An O atom (bonded to 3 Ga; 2.82 Å from the defect) at an O vacancy holding one H (charge -1; as H on metal; the missing O was bonded to 3 Ga; nearest metals Ga at 1.9 Å, Ga at 2.1 Å, Ga at 2.2 Å, Ga at 3.2 Å and Ga at 3.3 Å) in amorphous In-Ga oxide (In:Ga = 1:5) was studied in DFT (r2SCAN) (remark: not checked against measurements; a learned potential made the glass; metals trap two of the electrons, and in HSE06 such forms are almost never as stable as charge +1; without the cell's charged background, about 0.2 eV higher per unit of positive charge; with the core hole its sign may differ), where its initial-state oxygen 1s core-electron binding energy minus its mean value in the film without defects equals 0.01 eV and its initial-state ΔBE(O 1s) vs. the same atom without the defect equals 0.23 eV. Within r2SCAN on HSE06 geometries, the yttrium-yttrium pair (Y(Ge)–Y(Ge)) in α-quartz germanium dioxide (charge -1, spin 1/2, about C1 symmetry, nucleus: Y with 6 O at 2.10 to 2.91 Å, part of the defect, 6.58 Å from the atom with the most spin) (remark: this charge is never the stable one) is found to have a net spin within the atom's Voronoi cell of 0.000 electrons. An added O atom (bonded to 1 Ga at 1.88 Å and 2 In at 2.15 to 2.16 Å; 6.4 Å into the amorphous InGaZnO4 from the interface) at interstitial O (charge -2; 6.4 Å into the amorphous InGaZnO4 from the interface) in a stack of amorphous Al2O3 on amorphous InGaZnO4 was studied in PBEsol ΔSCF on HSE06 geometries (remark: atoms' shifts narrowly missed their lab check; one small model of the interface; includes a wider rearrangement of the stack), where its O 1s binding energy shift relative to the average inside the defect-free amorphous InGaZnO4 equals -1.19 eV, its initial-state O 1s CLS vs. the mean line of the defect-free a-InGaZnO4 interior equals -1.27 eV and its ΔBE(O 1s), final-state component, w.r.t. avg. BE inside defect-free a-InGaZnO4 equals 0.08 eV. Within r2SCAN with HSE06 band edges + a polaron self-interaction correction, tantalum substituting for titanium in rhombohedral barium titanate (remark: such peaks were too low in GaN; this method missed its lab check on levels) is found to have a luminescence band maximum for radiative capture of a hole by the defect with charge 0 of 2.94 eV.